{"formula": "intermetallic La2Pd3InGa4", "sg": "No. 21", "case": "Si substituting for Ga (site 1 of 3), 1 in 12", "xc": "DFT-PBEsol", "ΔE_sub [eV]": -0.3}
{"formula": "intermetallic LaCo4Al", "sg": "No. 187", "case": "Zn substituting for Al, 1 in 6", "xc": "r2SCAN+rVV10", "ΔE_sub [eV]": 0.5}
{"formula": "intermetallic Ta2Ru3Co3", "sg": "No. 115", "case": "Nb substituting for Ta (next to 8 Co and 4 Ru), 1 in 8", "xc": "DFT (LDA)", "remark": "doubtful: it includes the strain energy of another functional's geometry", "ΔE_sub [eV]": 0.3}
{"formula": "Mg2Zn6S7Se", "sg": "No. 156", "case": "Te substituting for S (site 4 of 7), 1 in 21", "xc": "MACE-MPA-0+D3(BJ) (machine-learned potential)", "ΔE_sub [eV]": 1.2}
{"formula": "chalcopyrite-type CuPN2", "case": "Bi substituting for P, 1 in 8", "xc": "optB88-vdW", "remark": "doubtful: it includes the strain energy of another functional's geometry", "ΔE_sub [eV]": 5.7}
{"formula": "ScIn2N3", "sg": "Cc", "case": "Pb substituting for In (site 2 of 2), 1 in 12", "xc": "DFT (r2SCAN)", "ΔE_sub [eV]": 2.2}
{"formula": "In4Al3P4As3", "sg": "No. 8", "case": "S substituting for P (site 3 of 4), 1 in 12", "xc": "hybrid DFT (HSE06)", "remark": "doubtful: it includes the strain energy of another functional's geometry", "ΔE_sub [eV]": 0.6}
{"formula": "inverse spinel NiFe2O4", "sg": "No. 74", "case": "Co substituting for Ni, 1 in 4", "xc": "DFT-PBEsol", "remark": "doubtful", "ΔE_sub [eV]": -0.2}